{"formula": "MnPt2Ni5", "sg": "Pmmm", "case": "neutral V_Ni (site 1 of 4), 32-atom simulation cell", "xc": "r²SCAN", "DOS within ~0.4 eV of EF [states/eV per atom]": 0.908, "spin polarization near the Fermi level [%]": -61.32, "net spin magnetization integrated over the cell [Bohr magnetons]": 34.19, "max. atomic spin moment ms [Bohr magnetons]": 3.888}